- reaction Rh(C2H4)2(acac)* → Rh(C2H4)2* + acac* on Rh(111) precovered with 1.3 acac per nm², 1.57 nm² cell, acac: acetylacetonate: r2SCAN+rVV10//rev-vdW-DF2 (remark: the same calculation in rev-vdW-DF2 missed its lab check on clean surfaces' barriers; the slab's lower magnetic state isn't used) reaction barrier measured from the adsorbed reactant 0.69 eV, ΔETS relative to the clean surface (gas-phase reference for both) 0.30 eV